First-principles data

HSE06 hybrid DFT gives an O vacancy with added 2 H near the interface of amorphous HfO2 on amorphous SiO2 (2.7 Å into the amorphous HfO2 from interface 1) (remark: one site in one model; a metastable level; this method missed its lab check) a (+1/0) charge transition level above the a-HfO₂ VBM of 2.72 eV.